Computed values

| Compound | Method | Remark | Result |
|---|---|---|---|
| interface between PdIn and AlN(10-10) | r2SCAN | - | interface energy 2.07 J m-2 |
| MoN(10-10)/Li3NbO4(100) stack | r2SCAN+rVV10 | this method failed a lab check: work of separation | work of separation 1.63 J m-2 |
| I-42d CuAlS2(110) on Fm-3m K2Se(110) | r2SCAN+rVV10 | - | work of separation 0.78 J m-2; shortest interatomic distance across the interface 2.39 angstrom; dipole potential step across the interface 2.75 eV |
| Pnnm CaBr2(010) on I-42d CuInTe2(001) | r2SCAN+rVV10 with HSE06 band edges | - | valence band offset of CaBr2 with respect to CuInTe2 -2.18 eV; conduction band offset of CaBr2 with respect to CuInTe2 2.87 eV |
| interface between NbNi3 and c-BN(110) | r2SCAN | - | interface energy 3.73 J m-2 |
| cubic La(111)/LaCuO2(01-12) stack | r2SCAN+rVV10 | this method failed a lab check: work of separation | work of separation 1.53 J m-2 |
| YSi(010) on a triclinic HfZrO4(110) [baddeleyite (110)] substrate | r2SCAN+rVV10 with HSE06 band edges | this method failed a lab check: a barrier's change between two metals on one substrate | Ec − EF at the interface 0.73 eV; EF − Ev at the interface 4.64 eV |
| Ni3Sn4 on GaN(10-10) | r2SCAN with HSE06 band edges | this method failed its lab check | Ec − EF at the interface 0.99 eV; EF − Ev at the interface 2.16 eV |
| ZnGeN2(100)/HgCdO2(100) interface | r2SCAN+rVV10 with HSE06 band edges | - | valence band offset of ZnGeN2 with respect to HgCdO2 0.49 eV; conduction band offset of ZnGeN2 with respect to HgCdO2 1.91 eV |
| amorphous HfO2/largely disordered PtTi interface | r2SCAN | a learned potential made the glass; this method failed its lab check | EWF 3.958 eV |
| La2O2S(01-11)/BaSrTi2O6(110) [perovskite (100)] stack | r2SCAN+rVV10 | - | work of separation 1.32 J m-2; shortest interatomic distance across the interface 1.87 angstrom; dipole potential step across the interface -0.43 eV |
| PbHfO3/Ba0.5Pb0.5Sn0.5Ti0.5O3 on Ba0.5Pb0.5Sn0.5Ti0.5O3(001) | a dielectric-dependent hybrid + SOC | this method failed a lab check: barrier for electrons | conduction band offset of Ba0.5Pb0.5Sn0.5Ti0.5O3 with respect to PbHfO3 0.091 eV |